Calculated properties

1. hexagonal WC [P-6m2]: optB88-vdW longitudinal speed of sound 6.98 km/s, transverse speed of sound 4.23 km/s, Debye temperature 632 K [observed: longitudinal speed of sound = 6655 m/s, transverse speed of sound = 4.3 km/s (ceramic, hot-pressed, 2.8 wt% W2C, about 1% porosity), Debye temperature = 621 K (calorimetric, per gram-atom basis, average or preferred value, low-temperature heat capacity)]